With r2SCAN, we obtain for the recoil ejection of Si(NH2) from the surface of β-Si3N4(10-10) with 4.5 NH2 and 4.5 NH per nm² (kick along the outward normal to the group Si(NH2) as a whole, which has 3 Si-N bonds to the surface and whose Si lies 2.23 Å below the highest atom, 1.32 nm² cell at 0 K) a mean length of its Si-N bonds to the surface (before the kick) of 1.73 Å, a Si-N bond length within the group (before the kick) of 1.73 Å, a mean N-H bond length within the group (before the kick) of 1.02 Å, an initial net Bader charge of the group of 2.32 e, an atoms-in-molecules (AIM) charge on the kicked Si before the impulse of 3.08 e and a mean Bader charge on the bonded N neighbors before the kick of -2.31 e.